[DFT-r2SCAN] potassium copper rhenium oxide KCuRe2O8 (P-3): formation energy = -1.71 eV per atom
[DFT-r2SCAN] yttrium americium sulfide Y3AmS6 (P21/m): energy above hull = 16 meV/atom, cohesive energy = 5.53 eV/atom, density = 4.94 g/cm³, formation energy with spin-orbit coupling = -2.304 eV/atom
[r2SCAN+rVV10] barium zinc arsenide Ba2ZnAs2 (Ibam): formation energy = -1.17 eV per atom
[DFT-r2SCAN] Y2NiIr2 intermetallic (Immm): nearest neighbours (Ni–Ir) = 2.53 Å, nearest neighbours (Y–Ir) = 2.85 Å